Computed values

the reaction Cu(acac)2(g) + 4 AlCl3(g) → Cu(s) + 4 AlCl(g) + 3 C2H2(g) + 4 CO(g) + 8 HCl(g), acac: acetylacetonate by r²SCAN+rVV10//rev-vdW-DF2 (remark: this method missed its lab check, putting depositions too far uphill) -> reaction energy without zero-point or thermal corrections 29.50 eV, reaction Gibbs energy at 200 °C with all gaseous species at partial pressures of 1 bar 18.10 eV, reaction Gibbs energy at 300 °C with all gaseous species at partial pressures of 1 bar 16.03 eV, reaction Gibbs energy at 400 °C with all gaseous species at partial pressures of 1 bar 13.97 eV
conversion of MoCl5(g) + 5/6 Al(CH3)3(g) into Mo(s) + 5/6 AlCl3(g) + 5/2 CH3Cl(g) by optB88-vdW//rev-vdW-DF2 (remark: this method missed its lab check, putting depositions too far uphill) -> reaction energy without zero-point or thermal corrections -1.17 eV, reaction Gibbs energy at 200 °C with all gaseous species at partial pressures of 1 bar -1.84 eV, reaction Gibbs energy at 300 °C with all gaseous species at partial pressures of 1 bar -1.98 eV, reaction Gibbs energy at 400 °C with all gaseous species at partial pressures of 1 bar -2.12 eV